## Pt3 Si1 (space group P4/mbm)
r²SCAN results
mean interband ε2 from 800 to 2500 nm: 42

## YIr6Ge3Si (space group P-6m2)
r²SCAN results
mean interband ε2 from 800 to 2500 nm: 27

## Ag1 As2 Pr1 (space group Pnma)
r²SCAN results
mean interband ε2 from 800 to 2500 nm: 13

## Au4 La3 Pt2 (space group C2/m)
r²SCAN results
mean interband ε2 from 800 to 2500 nm: 30

## Ca1 N1 P1 Rh1 (space group P4/nmm)
r²SCAN results
mean interband ε2 from 800 to 2500 nm: 5.1

## Co3 Mn4 Ni1 (space group I4/mmm)
r²SCAN results
mean interband ε2 from 800 to 2500 nm: 22

## Al3 C4 Sc5 (space group P4/mbm)
r²SCAN results
mean interband ε2 from 800 to 2500 nm: 12

## Al1 Ba1 Sn1 (space group P6_3/mmc)
r²SCAN results
mean interband ε2 from 800 to 2500 nm: 11

## Ru4 Ta1 Zr3 (space group R-3m)
r²SCAN results
mean interband ε2 from 800 to 2500 nm: 31

## Ni4 Pd1 Pt1 (space group Pmmm)
r²SCAN results
mean interband ε2 from 800 to 2500 nm: 43

## Ag1 Al1 Li2 (space group F-43m)
r²SCAN results
mean interband ε2 from 800 to 2500 nm: 13

## B3 Ir1 (space group P6_3/mmc)
r²SCAN results
mean interband ε2 from 800 to 2500 nm: 10

## Al9 Ir3 Y2 (space group Cmcm)
r²SCAN results
mean interband ε2 from 800 to 2500 nm: 15

## Cu2 La1 N1 Sn1 (space group Cmcm)
r²SCAN results
mean interband ε2 from 800 to 2500 nm: 18

## Ag7 Ga2 Mg3 (space group I4/mmm)
r²SCAN results
mean interband ε2 from 800 to 2500 nm: 30

## Ba2 Ge1 Pd1 Rh1 (space group P4/nmm)
r²SCAN results
mean interband ε2 from 800 to 2500 nm: 19

## La2 Pd17 (space group R-3m)
r²SCAN results
mean interband ε2 from 800 to 2500 nm: 47

## As2 Sc6 Se3 Sn1 (space group C2/m)
r²SCAN results
mean interband ε2 from 800 to 2500 nm: 8.4

## Ge2 Nb1 Zr2 (space group P4/mbm)
r²SCAN results
mean interband ε2 from 800 to 2500 nm: 31

## Cu1 Ir2 Sc4 Zn1 (space group R-3m)
r²SCAN results
mean interband ε2 from 800 to 2500 nm: 29

## Au1 La2 P4 Pd3 (space group P-4m2)
r²SCAN results
mean interband ε2 from 800 to 2500 nm: 29

## As1 La1 Ni1 (space group I4_1md)
r²SCAN results
mean interband ε2 from 800 to 2500 nm: 20

## In1 Pd15 Sn4 (space group P4/mmm)
r²SCAN results
mean interband ε2 from 800 to 2500 nm: 41

## P2 Pd1 Sn4 (space group P2/m)
r2SCAN+rVV10 results
mean interband ε2 from 800 to 2500 nm: 13